Computed values

[PBEsol] M'-YTaO4 (space group P2/c), under uniaxial strain of +2% in the [001] direction: strain energy = 3.387 meV per atom, uniaxial stress σ (positive in tension) = 4.653 GPa
[r2SCAN] In6WO12 (space group R-3), +1% strain along the [1-100] axis, no transverse cell relaxation: strain energy = 0.758 meV per atom, uniaxial stress σ (positive in tension) = 2.465 GPa
[SevenNet-l3i5+D3(BJ) (machine-learned potential)] Zn2PCl (space group P3m1), +1% biaxial strain in the (0001) plane: strain energy = 1.613 meV per atom, avg. in-plane stress (+ = tension) = 1.113 GPa
[MACE-MPA-0 (machine-learned potential)] Nb2MoVO8 (space group Pm), under uniaxial strain of -1% in the [100] direction (remark: doubtful: it relaxed to a cell whose proportions differ from the given one's by over 8%): strain energy = 0.329 meV per atom, uniaxial stress σ (positive in tension) = -0.865 GPa
[MACE-MPA-0 (machine-learned potential)] Nb3Mo3C4 (space group P4mm), -1.6% (001) biaxial strain: strain energy = 11.77 meV per atom, avg. in-plane stress (+ = tension) = -9.748 GPa
[EAM (force field)] Fe6CoPt (space group P4/mmm), under uniaxial strain of -1.2% in the [110] direction: strain energy = 0.675 meV per atom, uniaxial stress σ (positive in tension) = -1.547 GPa
[GFN1-xTB (tight binding)] Sn4SiGe3 (space group P3m1), +3% biaxial strain in the (0001) plane: strain energy = 17.54 meV per atom, avg. in-plane stress (+ = tension) = 3.320 GPa
[PBE] LaAsTe (space group Pnma), +3.6% (001) biaxial strain: strain energy = 24.77 meV per atom, avg. in-plane stress (+ = tension) = 3.611 GPa
[rigid-ion Morse (force field)] BaSrZr2O6 (space group Amm2), +3% (010) biaxial strain (remark: doubtful): strain energy = 25.50 meV per atom, avg. in-plane stress (+ = tension) = 8.879 GPa
[PET-OMat-S (machine-learned potential)] Ta5P6 (space group P6_3/mcm), +3% strain along the [11-20] axis, no transverse cell relaxation: strain energy = 7.942 meV per atom, uniaxial stress σ (positive in tension) = 4.892 GPa
[MACE-MPA-0 (machine-learned potential)] NbWS4, 2D sheet, +1.6% in-plane biaxial strain: strain energy = 6.565 meV per atom, mean in-plane stress (σ_xx + σ_yy)/2 (negative in compression) = 2.049 N/m
[PBEsol+D3] orthorhombic tridymite (SiO2) (space group C222_1), under uniaxial strain of -0.75% in the [100] direction: strain energy = 0.142 meV per atom, uniaxial stress σ (positive in tension) = -0.441 GPa
[HSE06+D3(BJ)] Cd4HgS5 (space group Imm2), +2% (001) biaxial strain (remark: doubtful: it includes the strain energy of another functional's geometry): strain energy = 2.296 meV per atom
[MACE-MPA-0 (machine-learned potential)] wurtzite BeO, -1% (0001) biaxial strain: strain energy = 2.134 meV per atom, avg. in-plane stress (+ = tension) = -4.965 GPa
[PET-OMat-S+D3(BJ) (machine-learned potential)] K2PtC2 (space group P-3m1), +1% biaxial strain in the (0001) plane: strain energy = 0.941 meV per atom, avg. in-plane stress (+ = tension) = 0.624 GPa
[r2SCAN] Ta3NbN4O4 (space group Cm), -3% biaxial strain in the (100) plane, other dimensions held (remark: doubtful): strain energy = 45.07 meV per atom
[optB88-vdW] CuI-V, under uniaxial strain of +2% in the [110] direction: strain energy = -0.248 meV per atom, uniaxial stress σ (positive in tension) = -0.134 GPa
[LDA] SnSi11 (space group R3), +1.5% (0001) biaxial strain: strain energy = 6.079 meV per atom, avg. in-plane stress (+ = tension) = 3.073 GPa
[CHGNet 0.3.0 (machine-learned potential)] anatase TiO2, -1.5% (001) biaxial strain: strain energy = 3.634 meV per atom, avg. in-plane stress (+ = tension) = -3.459 GPa
[PET-OMat-S (machine-learned potential)] MnCoPtNi (space group Pmmm), +4.5% biaxial strain in the (001) plane, other dimensions held: strain energy = 48.17 meV per atom, avg. in-plane stress (+ = tension) = 12.35 GPa
[PBE] delta-MoN (space group P63mc), +2% biaxial strain in the (0001) plane, other dimensions held (remark: doubtful): strain energy = 16.57 meV per atom
[SevenNet-l3i5 (machine-learned potential)] InAl4P5 (space group R3m), -3% strain along the [0001] axis, no transverse cell relaxation: strain energy = 9.691 meV per atom, uniaxial stress σ (positive in tension) = -4.798 GPa
[PET-OMAD-S (machine-learned potential)] Hf5Zr3N8 (space group Cm), under uniaxial strain of -2% in the [010] direction: strain energy = 4.633 meV per atom, uniaxial stress σ (positive in tension) = -6.520 GPa
[PET-MAD-S 1.6 (machine-learned potential)] TiHfO4 (space group F-43m), +0.5% biaxial strain in the (001) plane: strain energy = 0.177 meV per atom, avg. in-plane stress (+ = tension) = 0.212 GPa